When amorphous Te44As21Ge20P15 is calculated with r²SCAN with HSE06's shift (remark: a learned potential made the glass; this method failed a lab check: Tauc gap, between like materials), the calculated Tauc bandgap Eg is 0.511 eV.
When amorphous Hf46Mg36Zr18 oxide is calculated with r²SCAN with HSE06's shift (remark: a learned potential made the glass), the calculated Tauc bandgap Eg is 5.45 eV and the RI at 633 nm is 1.997.